Computed values

## ilmenite-type NbLiO₃, In_Nb center, sublattice concentration 1/8
HSE06 hybrid DFT results
theoretical widest gap in the density of states around E_F: 3.460 eV
theoretical energy of the lowest unoccupied state relative to the highest occupied state: 1.589 eV
net spin magnetisation per cell: 2 Bohr magnetons
highest spin magnetic moment among all atomic sites: 0.578 Bohr magnetons
measured: undoped NbLiO3 (ferroelectric, R3c): optical gap 3.78 eV (direct, optical absorption)

## 1T-TiS2 in P-3m1
HSE06+D3(BJ) results
theoretical widest gap in the density of states around E_F: 0.466 eV
theoretical energy of the lowest unoccupied state relative to the highest occupied state: 0.466 eV
measured: optical gap 0.7 eV (C6, 298 K, Ti1+xS2, x near 0)

## ordered Mg₀.₂₅Zn₀.₇₅S₀.₂₅Se₀.₇₅ in Cm, monoclinic, neutral V_Mg center, 32 atoms/cell
r²SCAN+SOC results
theoretical widest gap in the density of states around E_F: 2.138 eV
theoretical energy of the lowest unoccupied state relative to the highest occupied state: 0.000 eV

## AuK₂Sb in Cmcm, orthorhombic, Ge_Sb center, sublattice concentration 1/8
DD-r²SCANH results
remark: doubtful
theoretical widest gap in the density of states around E_F: 1.219 eV

## SnGeBi₂Te₅ in R3m, rhombohedral, Cu_Sn center, sublattice concentration 1/4
r²SCAN+rVV10 results
theoretical widest gap in the density of states around E_F: 0.473 eV
theoretical energy of the lowest unoccupied state relative to the highest occupied state: 0.000 eV

## 24R-SiC
HSE06 hybrid DFT results
theoretical widest gap in the density of states around E_F: 2.633 eV
theoretical energy of the lowest unoccupied state relative to the highest occupied state: 2.633 eV
measured: band gap 2.73 eV (24R, indirect, exciton energy gap (exciton binding energy not added), low temperature, optical absorption and luminescence)

## PtCs₂SSe in Imm2, orthorhombic, Rb_Cs center, doped with 6.25% rubidium
vdW-DF results
theoretical widest gap in the density of states around E_F: 1.119 eV
theoretical energy of the lowest unoccupied state relative to the highest occupied state: 1.119 eV

## stannite ZnCu₂SiTe₄ in I4̄2m, tetragonal, I_Te center, sublattice concentration 1/16
HSE06 hybrid DFT results
theoretical widest gap in the density of states around E_F: 0.467 eV
theoretical energy of the lowest unoccupied state relative to the highest occupied state: 0.000 eV
measured: undoped ZnCu2SiTe4 (tetragonal, I-42m): band gap 1.47 eV